First-principles data

F3 O1 W1 [P212121, #19] was studied in Boltzmann equation in r2SCAN+U (remark: without scattering by spins), where its r2SCAN+U anisotropy ratio (max/min) of the lattice thermal conductivity at 300 K equals 1.5, its lattice thermal conductivity along the least conductive direction at 300 K (r2SCAN+U) equals 1.87 W/m·K and its directionally averaged κL at 300 K (BTE, r2SCAN+U) equals 2.41 W/m·K.
AlB2-type ThSi2 was studied in r2SCAN, where its width of the photon-energy range with indefinite permittivity equals 0.00 eV, its C* equals 2, its lightness in CIE L*a*b* colour space equals 84, its redness (a*) equals 1, its CIELAB yellow-blue coordinate b* equals 2 and its minimum plasma energy over polarizations equals 4.39 eV.
Within r2SCAN, N2 Sc1 Zr1 [R-3m, #166] is found to have a calculated density of 5.82 g cm⁻³, an E_compound − E_competing phases of 11 meV atom⁻¹, an E_coh per atom of 6.91 eV per atom and a density of states at the Fermi level of 0.24 per eV per atom.
Ba1 F4 Pt1 [I4/mcm, #140] was studied in r2SCAN+rVV10, where its calculated density equals 6.54 g cm⁻³, its E_compound − E_competing phases equals 135 meV atom⁻¹ and its E_coh per atom equals 4.68 eV per atom.